{"compound": "SnGe12Si3", "space_group": "P3m1", "system": "As substituting for Si (site 2 of 3), 1 in 9", "method": "HSE06 hybrid DFT", "remark": "doubtful: the moment doesn't fit the electron count, so bands are partly filled on this k-mesh", "calculated E_LUMO − E_HOMO [eV]": 0.000, "net spin magnetization integrated over the cell [Bohr magnetons]": 0.501, "maximum site-projected spin moment [Bohr magnetons]": 0.032}
{"compound": "In3Ga2AlAs6", "space_group": "Pm", "system": "Sn substituting for As (site 4 of 6), 1 in 24", "method": "HSE06 hybrid DFT", "calculated E_LUMO − E_HOMO [eV]": 0.000}
{"compound": "In3GaAs2Sb2", "space_group": "Pmm2", "system": "Pb substituting for In (site 2 of 2), 1 in 12", "method": "GGA-PBEsol", "calculated E_LUMO − E_HOMO [eV]": 0.000}
{"compound": "ordered In0.625Ga0.25Al0.125N", "space_group": "P3m1, #156", "system": "Zn on the In site (site 1 of 5), 1 in 20", "method": "rVV10", "calculated E_LUMO − E_HOMO [eV]": 0.000}
{"compound": "ordered In0.6Ga0.4N", "space_group": "R3m, #160", "method": "OFR2", "calculated E_LUMO − E_HOMO [eV]": 0.000}
{"compound": "K2BaCd2Te4", "space_group": "P-1, #2", "system": "Sb on the Cd site, 1 in 6", "method": "GGA-PBEsol", "calculated E_LUMO − E_HOMO [eV]": 0.268}
{"compound": "Ba3NiO4", "space_group": "R-3c, #167", "system": "Nb on the Ni site, 1 in 4", "method": "HSE06 hybrid DFT", "calculated E_LUMO − E_HOMO [eV]": 0.949, "net spin magnetization integrated over the cell [Bohr magnetons]": 5, "maximum site-projected spin moment [Bohr magnetons]": 1.536}
{"compound": "stannite Cu2ZnSnSe4", "system": "Te on the Cu site, 1 in 8", "method": "optPBE-vdW", "calculated E_LUMO − E_HOMO [eV]": 0.000}
{"compound": "BaCu2O2", "space_group": "I4_1/amd, #141", "system": "Na on the Ba site, 1 in 6", "method": "HSE06 hybrid DFT", "calculated E_LUMO − E_HOMO [eV]": 0.000}
{"compound": "cubic perovskite TlMnCl3", "system": "Fe on the Mn site, 1 in 6", "method": "HISS", "calculated E_LUMO − E_HOMO [eV]": 5.090, "net spin magnetization integrated over the cell [Bohr magnetons]": 1, "maximum site-projected spin moment [Bohr magnetons]": 4.594}
{"compound": "H2VSeO5", "space_group": "P-1", "system": "N substituting for O (next to 1 Se and 2 V), 1 in 20", "method": "DSH", "calculated E_LUMO − E_HOMO [eV]": 3.297, "net spin magnetization integrated over the cell [Bohr magnetons]": 3, "maximum site-projected spin moment [Bohr magnetons]": 0.889}
{"compound": "chalcopyrite AgGaS2", "space_group": "I-42d", "system": "P substituting for Ag, 1 in 10", "method": "GGA-PBEsol", "calculated E_LUMO − E_HOMO [eV]": 0.535}
{"compound": "ordered Cd0.25Hg0.75Se", "space_group": "I-42m, #121", "system": "As on the Se site, 1 in 16", "method": "HSE06 hybrid DFT", "calculated E_LUMO − E_HOMO [eV]": 0.000}
{"compound": "SrScPO", "space_group": "Pmc2_1, #26", "system": "neutral O vacancy defect, 32-atom cell", "method": "HSE06 hybrid DFT", "calculated E_LUMO − E_HOMO [eV]": 1.235}
{"compound": "SbBrCl3", "space_group": "P1", "system": "I substituting for Br (site 1 of 2), 1 in 6", "method": "HSE06+D3(BJ)", "calculated E_LUMO − E_HOMO [eV]": 1.974}
{"compound": "Sb2Se3", "space_group": "P21/m", "system": "Br substituting for Se (site 3 of 3), 1 in 24", "method": "WC", "calculated E_LUMO − E_HOMO [eV]": 0.000}